Computed values

compound & symmetry & system & theory & vacuum work function [eV] \\
\hline
intermetallic HfVW & Imma & (010) surface & DFT (r2SCAN) & 3.8 \\
intermetallic Pd2MnSn & Fm-3m & (211) surface & DFT (r2SCAN) & 4.4 \\
Fe5SiB2 & I4/mcm & (102) surface & DFT (r2SCAN) & 4.7 \\
platinum silicide (Pt6Si5) & P2_1/m & (102) surface & DFT (r2SCAN) & 5.0 \\
intermetallic Mn2Pd3 & I4/mmm & (105) surface & DFT (r2SCAN) & 4.6 \\
intermetallic Sr2Rh & Fm-3m & (331) surface & DFT (r2SCAN) & 2.6 \\
intermetallic Mn3Fe & Immm & (112) surface & DFT (r2SCAN) & 4.6 \\
Hf4CN3 & R-3m & (01-18) surface & DFT (r2SCAN) & 2.3 \\
intermetallic Zr2Ga & I4/mcm & (332) surface & DFT (r2SCAN) & 4.0 \\
GeSbTi & P4/nmm & (113) surface & DFT (r2SCAN) & 4.6 \\
barium nitride (BaN2) & C2/c & (111) surface & DFT (r2SCAN) & 1.9 \\
calcium platinum silicide (CaPt2Si) & P6_222 & (11-22) surface & DFT (r2SCAN) & 4.0 \\
samarium iridium germanide (Sm2Ir3Ge5) & Ibam & (121) surface & DFT (r2SCAN) & 3.5 \\
CHo2Te & P6_3/mmc & (0001) surface & r2SCAN+rVV10 & 5.1 \\
calcium praseodymium nickel oxide (CaPrNi2O6) & P2_1/m & (010) surface & DFT (r2SCAN) & 5.5 \\
barium ruthenium oxide (Ba3RuO6) & P2_1/c & (111) surface & DFT (r2SCAN) & 4.5 \\